Calculated properties

formula & symmetry & system & theory & remark & result \\
\hline
Zn$_{2}$CdMgO$_{4}$ & P3m1, No. 156 & - & MACE-MPA-0 (machine-learned potential) & - & lowest Γ-point phonon frequency excluding acoustic modes (imaginary reported as negative) 48.75 cm^-1 \\
barium yttrium niobate & Fm$\bar{3}$m, No. 225 & +1.5% biaxial strain in the (001) plane, other dimensions held & DFT (r2SCAN) & - & mean nearest-neighbour (NN) spacing 2.232 Å; smallest first-neighbour distance of barium 3.016 Å; distance from barium to the furthest atom in its first coordination sphere 3.038 Å \\
Ta$_{2}$LiKO$_{6}$ & Pmm2, No. 25 & - & SevenNet-0+D3(BJ) (machine-learned potential) & without LO-TO splitting & top zone-centre optical mode 832 cm^-1 \\
Ni$_{2}$Pd$_{2}$GeSi$_{3}$ & Pm, No. 6 & +3% biaxial strain in the (001) plane, other dimensions held & WC & - & density of states within about 0.2 eV of the Fermi energy 0.310 states/eV per atom; strain energy per atom 25.38 meV per atom; avg. in-plane stress (+ = tension) 9.174 GPa \\
Sn$_{5}$ZnP$_{2}$BiAs & Amm2, No. 38 & - & DFT (PBE) & without LO-TO splitting & top zone-centre optical mode 378 cm^-1 \\
RuWO$_{4}$ & Pmmm, No. 47 & - & DFT (PBE) & - & mean atomic volume 11.1 Å^3/atom \\
CrI3 & - & sheet, +1.5% biaxial strain in its plane & DFT (PBEsol) & - & largest atomic spin magnetic moment 2.937 Bohr magnetons; strain energy per atom 2.186 meV per atom; mean in-plane 2D stress (positive = tensile) 0.483 N/m \\
CrScC$_{2}$ & Cmcm, No. 63 & - & DFT (PBE) & - & a 3.243 Å; b 5.650 Å; c lattice constant 9.037 Å \\